Formula	Space group	Functional	Theoretical density [g/cm3]	Formation energy ΔE_cp relative to the most competing phases [meV per atom]	Cohesion energy [eV/atom]	N(E_F) [per eV per atom]
Fe8Si	R-3	DFT (r2SCAN)	7.57	-2	4.78	0.51